crystal; symmetry; system; functional; remark; result
CuIr; Pm3̄m; -; optB86b-vdW; -; "N(E) within ~0.2 eV of E_F 1.587 states/eV per atom; average Fermi velocity 3.235 10⁵ m/s; spin polarisation near the Fermi level -3.66 %; largest on-site spin moment 0.434 Bohr magnetons"
TiAgCu2; Pmm2; on the lattice of CoAgCu2; DFT-LDA; doubtful; N(E) within ~0.2 eV of E_F 0.373 states/eV per atom
NbSn₂S₆; -; 2D sheet; r2SCAN meta-GGA; -; N(E) within ~0.2 eV of E_F 0.203 states/eV per atom
SiC; P-4m2; -; DFT-LDA; -; N(E) within ~0.2 eV of E_F 0.251 states/eV per atom
Au₃Mg₄Ge; R3̄m; -; r2SCAN meta-GGA; -; N(E) within ~0.2 eV of E_F 0.270 states/eV per atom
AlZnRh₂Fe₂Ti₂; P4̄m2; -; r2SCAN meta-GGA; doubtful; "N(E) within ~0.2 eV of E_F 0.567 states/eV per atom; spin polarisation near the Fermi level -73.90 %; largest on-site spin moment 1.253 Bohr magnetons"
Au₃SrBa; Amm2; pressurized to 4 GPa; SOGGA; -; N(E) within ~0.2 eV of E_F 0.459 states/eV per atom
Ti₄Mg₂CN; P3̄m1; uniaxial [0001] strain of -3%, laterally clamped; GGA-PBEsol; -; "N(E) within ~0.2 eV of E_F 0.697 states/eV per atom; strain energy E_s 8.921 meV per atom; applied uniaxial stress (σ > 0 for tension) -6.568 GPa"
Tl₃Sc₅; P4/mmm; -; r2SCAN meta-GGA; -; N(E) within ~0.2 eV of E_F 1.152 states/eV per atom
ReKF₆; R3̄m; -; r2SCAN meta-GGA; doubtful: the average over energy may be far from the value at the Fermi level itself, and can even change the other way; N(E) within ~0.2 eV of E_F 0.735 states/eV per atom
AlZnY; P6₃/mmc; -2.4% biaxial strain parallel to (0001); SG4; doubtful: the average over energy may be far from the value at the Fermi level itself, and can even change the other way; N(E) within ~0.2 eV of E_F 0.559 states/eV per atom
USi₃; Pm3̄m; +1.5% (001) biaxial strain, out-of-plane dimension fixed; GGA-PBEsol; -; "N(E) within ~0.2 eV of E_F 0.806 states/eV per atom; average Fermi velocity 4.188 10⁵ m/s; strain energy E_s 7.505 meV per atom; average of the two in-plane principal stresses (tension taken as positive) 4.842 GPa"
V4C2InSn; P-6m2; -; HSE06 hybrid DFT; doubtful: the average over energy may be far from the value at the Fermi level itself, and can even change the other way; N(E) within ~0.2 eV of E_F 0.487 states/eV per atom
Cu₈Pt; I4/mmm; -; WC; -; N(E) within ~0.2 eV of E_F 0.303 states/eV per atom
IrHgF₆; R3̄; -; TM; -; "N(E) within ~0.2 eV of E_F 0.607 states/eV per atom; spin polarisation near the Fermi level -95.49 %; largest on-site spin moment 0.716 Bohr magnetons"
In₃Fe₂; P3̄m1; +1% biaxial strain parallel to (0001); HSE06 hybrid DFT; -; "N(E) within ~0.2 eV of E_F 0.253 states/eV per atom; spin polarisation near the Fermi level -8.52 %; largest on-site spin moment 2.926 Bohr magnetons; strain energy E_s 2.034 meV per atom; average of the two in-plane principal stresses (tension taken as positive) 1.598 GPa"
AlCoTi; P6̄2m; -; PBEsol+SOC; -; "N(E) within ~0.2 eV of E_F 0.546 states/eV per atom; largest on-site spin moment 0.260 Bohr magnetons; highest atom-resolved orbital moment m_L in absolute value 0.004 Bohr magnetons"
V₅Se₂S₂; C2/m; +2.4% biaxial strain parallel to (001); HSE06 hybrid DFT; -; "N(E) within ~0.2 eV of E_F 0.426 states/eV per atom; strain energy E_s 14.07 meV per atom; average of the two in-plane principal stresses (tension taken as positive) 6.029 GPa"
BiY₂O₂; I4/mmm; uniaxial [100] strain of +3.6%, laterally clamped; HSE06 hybrid DFT; -; N(E) within ~0.2 eV of E_F 0.111 states/eV per atom
ordered Al₀.₅Ga₀.₅; R3̄m; -; AM05; -; "N(E) within ~0.2 eV of E_F 0.395 states/eV per atom; average Fermi velocity 14.25 10⁵ m/s"
V₂WSe₄Te₂; P3m1; FM; r²SCAN+D3(BJ); -; "N(E) within ~0.2 eV of E_F 0.245 states/eV per atom; spin polarisation near the Fermi level 25.63 %; largest on-site spin moment 1.149 Bohr magnetons"
FeMnPt3Ni; P4mm; -; r²SCAN-L; not the ground state; "N(E) within ~0.2 eV of E_F 0.977 states/eV per atom; spin polarisation near the Fermi level -38.27 %; largest on-site spin moment 3.746 Bohr magnetons"
MoAlO2; R-3m; -; mBEEF; -; "N(E) within ~0.2 eV of E_F 0.256 states/eV per atom; average Fermi velocity 6.708 10⁵ m/s"
Zn₅Cd; P6̄2m; -; HSE06 hybrid DFT; -; N(E) within ~0.2 eV of E_F 0.249 states/eV per atom